Simulation summary

crystal & symmetry & system & method & remark & result \\
\hline
Al$_{2}$AuGaLa & Imm2 & (100) face, thickness t = 8.6 Å & PET-OMat-S (machine-learned potential) & - & surface energy 1.0 J/m² \\
CuIn2Sb2 & P21/c & (001) surface, 8.4 Å film & r2SCAN & - & surface energy 0.4 J/m² \\
Al$_{3}$As$_{2}$P & Imm2 & (010) face, thickness t = 17.9 Å & PBEsol & - & electron affinity 4.6 eV \\
Fe6Co4PtNi & P4mm & - & PBEsol & - & elastic constant C13 202.8 GPa; elastic constant C33 254.7 GPa; elastic constant C44 140.4 GPa; largest spin moment on one atom 2.894 μB; Poisson's ratio (Hill average) 0.337 \\
LaYO3 & Imma & Ca substituting for La, 1 in 6 & r2SCAN & - & calculated widest gap near the Fermi level 3.884 eV; calculated gap between filled and empty levels 0.149 eV \\
Fe$_{8}$Pd$_{3}$V & Pmmm & - & PBEsol & doubtful & lattice constant a 3.677 Å; lattice constant b 3.657 Å; lattice constant c 10.97 Å; density 9.197 g/cm³; mean distance to the nearest neighbour 2.577 Å; mean distance from V to its 14 nearest neighbours 2.740 Å \\
HfMoPt4Si6 & Pm & Ge substituting for Si (next to 2 Hf, 2 Mo and 2 Pt), 1 in 12 & PBEsol & - & substitution energy 0.5 eV \\
AlGa$_{4}$Sb$_{3}$Se$_{3}$ & Pmm2 & - & HSE12s & doubtful: it includes the strain energy of another functional's geometry & energy of mixing from Al5Sb3Se3 and Ga5Sb3Se3 in the Pmm2 structure 24.02 meV/atom \\
MgPdSi$_{2}$Sr & I$\bar{4}$m2 & (100) face, thickness t = 4.2 Å & r2SCAN & - & calculated band gap 0.0 eV \\
Cd$_{3}$S$_{3}$Se$_{2}$TeZn$_{3}$ & Cm & neutral cadmium vacancy (VCd) (next to 1 S and 3 Se), vs. pure elements, 36 atoms/cell & PBEsol & doubtful: it relaxed to a cell whose proportions differ from the given one's by over 8% & formation energy 3.1 eV \\
As$_{3}$Ba & P2$_{1}$/c & (010) face, thickness t = 11.7 Å & r2SCAN & - & surface energy 0.5 J/m² \\
Mo$_{2}$S$_{8}$TaV & Imm2 & - & mTASK & - & density of states within about 0.4 eV of the Fermi level 0.081 states/eV per atom; spin polarisation near the Fermi level -27.83 %; largest spin moment on one atom 1.697 μB \\
NiP$_{2}$ & Pnnm & - & HSE06 & - & density of states within about 0.4 eV of the Fermi level 0.137 states/eV per atom \\
rutile SnO2 & P42/mnm & (101) surface, 10.7 Å film & r2SCAN+SOC & doubtful: it includes the strain energy of another functional's geometry & surface energy 1.7 J/m² \\
Cl$_{6}$Fr$_{2}$Ta & Fm$\bar{3}$m & (111) face, thickness t = 6.0 Å & r2SCAN & - & mean distance to the nearest neighbour 2.691 Å; distance between the film's outermost nuclei 2.859 Å; shortest distance between two atoms 2.416 Å \\
AuSbSrTe$_{3}$ & P2$_{1}$/m & (010) face, thickness t = 6.6 Å & HSE06 & - & calculated band gap 1.3 eV \\